First-principles data

- Cu2InAlS3Se (#1): DFT (PBEsol) mean electron effective mass 0.12 m_e
- KCu3S2 (#164): DFT (PBEsol) mean electron effective mass 0.38 m_e